{"compound": "S₂SeTeZn₄", "space_group": "I-4", "system": "1/1 superlattice", "method": "GLLB-SC", "theoretical band gap [eV]": 2.47}
{"compound": "IrRuTi₂", "space_group": "Fm-3m", "method": "vdW-DF2", "theoretical band gap [eV]": 0.00}
{"compound": "Cu₂Ir₄TiZr", "space_group": "P4/mmm", "system": "1/1 superlattice", "method": "DFT-PBEsol", "theoretical band gap [eV]": 0.00}
{"compound": "Sn3SSeTe", "space_group": "Imm2", "method": "AM05", "theoretical band gap [eV]": 0.00}